DFT results

| Formula | Space group | Case | Theory | Single-axis r.m.s. atomic displacement √⟨u²⟩ of Tl at T = 298 K (r2SCAN meta-GGA) [Å] |
|---|---|---|---|---|
| TlCu3S2 | #194 | element: Tl | r2SCAN, harmonic | 0.229 |